Computed values

## OH-terminated amorphous HfO2 (6.7 OH nm⁻²), reaction O-H* + InMe3 → O-InMe2* + CH4 (InMe3 = trimethylindium), surface cell area 1.19 nm², p = 10 Pa
transition-state theory on optB88-vdW//r2SCAN+rVV10 results
remark: r2SCAN+rVV10 missed its lab check on sticking probabilities; one patch of a glass that a learned potential made
lg(r_net / s⁻¹) per site, competing pathways excluded, T = 150 °C: 4.3
lg(r_net / s⁻¹) per site, competing pathways excluded, T = 250 °C: 4.2
lg(r_net / s⁻¹) per site, competing pathways excluded, T = 350 °C: 4.0
lg(r_net / s⁻¹) per site, competing pathways excluded, T = 450 °C: 3.5

## methylated amorphous SiO2 (a model of SiOCH), with 2.8 Si-CH3 and 1.4 OH per nm², reaction OH* + HexSH → C6H13S* + H2O (HexSH = hexanethiol), 1.45 nm² cell, gas at 10 Pa
transition-state theory on optB88-vdW//r2SCAN+rVV10 results
remark: r2SCAN+rVV10 missed its lab check on sticking probabilities; one patch of a glass that a learned potential made; the slab may have a lower form
lg(r_net / s⁻¹) per site, competing pathways excluded, T = 150 °C: -10.2
lg(r_net / s⁻¹) per site, competing pathways excluded, T = 250 °C: -8.6
lg(r_net / s⁻¹) per site, competing pathways excluded, T = 350 °C: -7.5
lg(r_net / s⁻¹) per site, competing pathways excluded, T = 450 °C: -6.7

## OH-terminated amorphous TiO2 (4.1 OH nm⁻²), reaction O-H* + Ru(tmm)(CO)3 → O-Ru(CO)3(tmm·H)* (Ru(tmm)(CO)3 = tricarbonyl(trimethylenemethane)ruthenium) at a full inhibitor layer of trimethoxy(propyl)silane (bound by Si(nPr)(OMe)3 + H* → SiC5H13O2* + CH4O; 2.0 per nm²), surface cell area 1.46 nm², p = 10 Pa
transition-state theory on rev-vdW-DF2//r2SCAN+rVV10 results
remark: not checked against measurements; one patch of a glass that a learned potential made; the product can fall back, so it assumes a further step that takes 1 s; with estimated vibrations
lg(r_net / s⁻¹) per site, competing pathways excluded, T = 150 °C: -19.0
lg(r_net / s⁻¹) per site, competing pathways excluded, T = 250 °C: -15.7
lg(r_net / s⁻¹) per site, competing pathways excluded, T = 350 °C: -14.8

## bare W(110), reaction Mo(NtBu)2(NMe2)2 → Mo(NtBu)2(NMe2)* + NMe2* (Mo(NtBu)2(NMe2)2 = bis(tert-butylimido)bis(dimethylamido)molybdenum) at a full inhibitor layer of pyridine (bound by pyridine → C5H4N* + ½ H2; 4.7 per nm²), 1.48 nm² cell, gas at 10 Pa
transition-state theory on r2SCAN+rVV10 results
remark: not checked against measurements; a structure isn't fully relaxed; from a constrained structure, not a true saddle; the final products' energy is unknown; with estimated vibrations
lg(r_net / s⁻¹) per site, competing pathways excluded, T = 150 °C: -83.8
lg(r_net / s⁻¹) per site, competing pathways excluded, T = 250 °C: -69.0
lg(r_net / s⁻¹) per site, competing pathways excluded, T = 350 °C: -59.0

## amorphous Si3N4, surface groups: 4.3 NH2/nm² + 4.3 NH/nm², reaction C3H8Cl2NSi* + H* → C3H9Cl2NSi at a full inhibitor layer of trichloro(propyl)silane (bound by Si(nPr)Cl3 + H* → SiC3H7Cl2* + HCl; 2.6 per nm²), slab cell with a surface area of 1.16 nm²
transition-state theory on ωB97M-V//r2SCAN+rVV10 results
remark: r2SCAN+rVV10 missed its lab check on layers' densities and losses; its edge-sharing tetrahedra may be unusually reactive; one patch of a glass that a learned potential made; other bonds change too; the loss may only thin the layer; the slab has a lower form
lg(r_net / s⁻¹) per site, competing pathways excluded, T = 150 °C: -20.8
lg(r_net / s⁻¹) per site, competing pathways excluded, T = 250 °C: -14.1
lg(r_net / s⁻¹) per site, competing pathways excluded, T = 350 °C: -9.6
lg(r_net / s⁻¹) per site, competing pathways excluded, T = 450 °C: -6.4

## OH-terminated amorphous Ta2O5 (4.7 OH nm⁻²), reaction [C2H5O]* + MoCl5 → Cl* + [C2H5O]MoCl4 at a full inhibitor layer of ethanol (bound by EtOH + OH* → C2H5O* + H2O; 4.7 per nm²), less one molecule per cell,, surface cell area 1.27 nm², p = 10 Pa
transition-state theory on HSE06-D3(BJ)//r2SCAN+rVV10 results
remark: not checked against measurements; from a constrained structure, not a true saddle; in the adsorbed product the ligand only bridges to the surface; one patch of a glass that a learned potential made; the separated products may be too high; the slab has a lower form; the top may be a constrained point on the way into the layer; with estimated vibrations
lg(r_net / s⁻¹) per site, competing pathways excluded, T = 250 °C: 3.0
lg(r_net / s⁻¹) per site, competing pathways excluded, T = 400 °C: 2.2
lg(r_net / s⁻¹) per site, competing pathways excluded, T = 550 °C: 1.7

## TiN(100) (clean surface), reaction [C2H6N]* + Ru(EtCp)(dmpd) → dmpd* + [C2H6N]Ru(EtCp) (Ru(EtCp)(dmpd) = (2,4-dimethylpentadienyl)(ethylcyclopentadienyl)ruthenium) at a full inhibitor layer of bis(dimethylamino)dimethylsilane (bound by SiMe2(NMe2)2 → SiC4H12N* + C2H6N*; 1.1 per nm²), surface cell area 1.78 nm², p = 10 Pa
transition-state theory on rev-vdW-DF2//r2SCAN+rVV10 results
remark: not checked against measurements; a higher saddle may lie on the way; a structure isn't fully relaxed; an upper limit; assumes that the by-product leaves freely; from a constrained structure, not a true saddle; its electronic state is in doubt; the final products' energy is unknown; the true top may be higher; with estimated vibrations
lg(r_net / s⁻¹) per site, competing pathways excluded, T = 150 °C: -41.6
lg(r_net / s⁻¹) per site, competing pathways excluded, T = 250 °C: -33.9
lg(r_net / s⁻¹) per site, competing pathways excluded, T = 350 °C: -28.7

## AlN(0001) with every outermost Al atom capped, 75% by NH2 and 25% by NH3, reaction N-H* + MoOCl4 → N-MoOCl3* + HCl, surface cell area 1.00 nm², p = 10 Pa
transition-state theory on rev-vdW-DF2//r2SCAN+rVV10 results
remark: this method missed its lab check on sticking probabilities; an electron probably moves on adsorption; other bonds change too; the adsorbed by-product has given its proton to another atom; the adsorbed molecule is an ion; the polar slab has an unscreened field
lg(r_net / s⁻¹) per site, competing pathways excluded, T = 150 °C: -1.0
lg(r_net / s⁻¹) per site, competing pathways excluded, T = 250 °C: -1.0
lg(r_net / s⁻¹) per site, competing pathways excluded, T = 350 °C: -1.0
lg(r_net / s⁻¹) per site, competing pathways excluded, T = 450 °C: -1.0

## bare (0001) face of ruthenium, reaction CHO2* → H* + CO2 at a full inhibitor layer of HCOOH (bound by HCOOH → CHO2* + ½ H2; 7.6 per nm²), slab cell with a surface area of 1.57 nm²
transition-state theory on rev-vdW-DF2//r2SCAN+rVV10 results
remark: r2SCAN+rVV10 missed its lab check on layers' densities and losses; a higher saddle may lie on the way
lg(r_net / s⁻¹) per site, competing pathways excluded, T = 150 °C: 3.7
lg(r_net / s⁻¹) per site, competing pathways excluded, T = 250 °C: 5.5
lg(r_net / s⁻¹) per site, competing pathways excluded, T = 350 °C: 6.8
lg(r_net / s⁻¹) per site, competing pathways excluded, T = 450 °C: 7.7

## amorphous Al2O3 with 7.2 OH per nm², reaction [C6H4N3]* + MoCl5 → Cl* + [C6H4N3]MoCl4 at a full inhibitor layer of benzotriazole (bound by benzotriazole + OH* → C6H4N3* + H2O; 3.6 per nm²), less one molecule per cell,, 1.11 nm² cell, gas at 10 Pa
transition-state theory on optB88-vdW//r2SCAN+rVV10 results
remark: not checked against measurements; from a constrained structure, not a true saddle; one patch of a glass that a learned potential made; the slab has a lower form; the true top may be higher; with estimated vibrations
lg(r_net / s⁻¹) per site, competing pathways excluded, T = 250 °C: -2.6
lg(r_net / s⁻¹) per site, competing pathways excluded, T = 400 °C: -1.6
lg(r_net / s⁻¹) per site, competing pathways excluded, T = 550 °C: -1.6

## bare (111) face of copper, reaction Hf(MeCp)2Me(OMe) → Hf(MeCp)2(OMe)* + Me* (Hf(MeCp)2Me(OMe) = methoxo(methyl)bis(methylcyclopentadienyl)hafnium) at a full inhibitor layer of aniline (bound by aniline → C6H6N* + ½ H2; 5.4 per nm²), less one molecule per cell,, surface cell area 1.48 nm², p = 10 Pa
transition-state theory on optB88-vdW//r2SCAN+rVV10 results
remark: not checked against measurements; a lower path may exist; a surface atom is drawn up, over an unknown barrier; from a constrained structure, not a true saddle; the product can fall back, so it assumes a further step that takes 1 s; with estimated vibrations
lg(r_net / s⁻¹) per site, competing pathways excluded, T = 150 °C: -27.6
lg(r_net / s⁻¹) per site, competing pathways excluded, T = 250 °C: -25.3
lg(r_net / s⁻¹) per site, competing pathways excluded, T = 350 °C: -23.7

## disordered RuO2 layer on Ru(0001), with 3.8 OH per nm² (a model of ruthenium's native oxide), reaction OH* + H2 → H* + H2O, 1.57 nm² cell, gas at 10 Pa
transition-state theory on rev-vdW-DF2//r2SCAN+rVV10 results
remark: r2SCAN+rVV10 missed its lab check on barriers; its electronic state is in doubt; one patch of a glass that a learned potential made
lg(r_net / s⁻¹) per site, competing pathways excluded, T = 150 °C: -3.4
lg(r_net / s⁻¹) per site, competing pathways excluded, T = 250 °C: -2.3
lg(r_net / s⁻¹) per site, competing pathways excluded, T = 350 °C: -1.6
lg(r_net / s⁻¹) per site, competing pathways excluded, T = 450 °C: -1.1

## hydroxylated monoclinic ZrO2(-111), with 4.5 bridging OH per nm², reaction O-H* + Mo(NtBu)2(NMe2)2 → O-Mo(NtBu)(NHtBu)(NMe2)2* (Mo(NtBu)2(NMe2)2 = bis(tert-butylimido)bis(dimethylamido)molybdenum), 1.33 nm² cell, gas at 10 Pa
transition-state theory on optB88-vdW//r2SCAN+rVV10 results
remark: r2SCAN+rVV10 missed its lab check on sticking probabilities; includes a rearrangement of the surface; the product can fall back, so it assumes a further step that takes 1 s; the product is barely a minimum
lg(r_net / s⁻¹) per site, competing pathways excluded, T = 150 °C: -3.7
lg(r_net / s⁻¹) per site, competing pathways excluded, T = 250 °C: -4.6
lg(r_net / s⁻¹) per site, competing pathways excluded, T = 350 °C: -7.2
lg(r_net / s⁻¹) per site, competing pathways excluded, T = 450 °C: -9.1

## clean C54-TiSi2(001), reaction [C5H7O2]* + Hf(NMe2)4 → NMe2* + [C5H7O2]Hf(NMe2)3* (Hf(NMe2)4 = tetrakis(dimethylamido)hafnium) at a full inhibitor layer of acetylacetone (enol) (bound by Hacac → C5H7O2* + H*; 2.6 per nm²), surface cell area 1.57 nm², p = 10 Pa
transition-state theory on r2SCAN+rVV10 results
remark: not checked against measurements; from a constrained structure, not a true saddle; other bonds change too; the product can fall back, so it assumes a further step that takes 1 s; the slab has a lower form; with estimated vibrations
lg(r_net / s⁻¹) per site, competing pathways excluded, T = 150 °C: -23.4
lg(r_net / s⁻¹) per site, competing pathways excluded, T = 250 °C: -22.6
lg(r_net / s⁻¹) per site, competing pathways excluded, T = 350 °C: -21.9

## bare (110) face of molybdenum, reaction Hhfac → C5HF6O2* + H* (by C-H scission; Hhfac = hexafluoroacetylacetone (enol)), surface cell area 1.12 nm², p = 10 Pa
transition-state theory on r2SCAN+rVV10 results
remark: this method missed its lab check on sticking probabilities; assumes that the H is carried off
lg(r_net / s⁻¹) per site, competing pathways excluded, T = 150 °C: 4.2
lg(r_net / s⁻¹) per site, competing pathways excluded, T = 250 °C: 4.2
lg(r_net / s⁻¹) per site, competing pathways excluded, T = 350 °C: 4.2
lg(r_net / s⁻¹) per site, competing pathways excluded, T = 450 °C: 4.1

## amorphous WO3 with 4.1 OH per nm² (a model of tungsten's native oxide), reaction O-H* + MoO2Cl2 → O-MoO2Cl* + HCl at a full inhibitor layer of ethanol (bound by EtOH + OH* → C2H5O* + H2O; 3.4 per nm²), less one molecule per cell,, 1.46 nm² cell, gas at 10 Pa
transition-state theory on HSE06-D3(BJ)//r2SCAN+rVV10 results
remark: not checked against measurements; from a constrained structure, not a true saddle; one patch of a glass that a learned potential made; with estimated vibrations
lg(r_net / s⁻¹) per site, competing pathways excluded, T = 250 °C: -1.1
lg(r_net / s⁻¹) per site, competing pathways excluded, T = 400 °C: -1.0
lg(r_net / s⁻¹) per site, competing pathways excluded, T = 550 °C: -0.9

## pristine Si0.5Ge0.5(100) with tilted dimers in a p(2×2) arrangement, reaction GeCl4 → GeCl3* + Cl*, surface cell area 1.22 nm², p = 10 Pa
transition-state theory on optB88-vdW//r2SCAN+rVV10 results
remark: r2SCAN+rVV10 missed its lab check on sticking probabilities; a lower path may exist; one random arrangement of the alloy
lg(r_net / s⁻¹) per site, competing pathways excluded, T = 150 °C: 3.8
lg(r_net / s⁻¹) per site, competing pathways excluded, T = 250 °C: 3.3
lg(r_net / s⁻¹) per site, competing pathways excluded, T = 350 °C: 2.9
lg(r_net / s⁻¹) per site, competing pathways excluded, T = 450 °C: 2.6